First-principles data

Formula	Case	Method	Remark	Base-10 logarithm of the first-order rate constant in s⁻¹ for reaction of the adsorbed reactant at 25 °C	Base-10 logarithm of the first-order rate constant in s⁻¹ for reaction of the adsorbed reactant at 250 °C	Base-10 logarithm of the first-order rate constant in s⁻¹ for reaction of the adsorbed reactant at 600 °C
amorphous SiO$_2$ with a surface OH density of 4.1 nm⁻²	etch step (*O)3SiF + HF(g) + iPrOH(g) → (*O)2SiF2 + *OH + CH3(CH(CH3)(OH))(g) (HF breaking the Si-O back bond, with iPrOH as the proton's relay), reacting Si: initial d(Si-F) = 1.58 Å, d(Si-O) = 1.60, 1.61, 1.63 Å, 1.61 Å bond broken, 1.45 nm² supercell	transition-state theory on HSE06-D3(BJ)//r²SCAN+rVV10 with a ωB97M-V cluster correction	r2SCAN+rVV10 missed its lab check on barriers; a higher saddle may lie on the way; one patch of a glass that a learned potential made; one site of one small amorphous model; the reference surface relaxed to a lower form; the surface is metastable, as it has a lower form	-6.5	1.5	5.7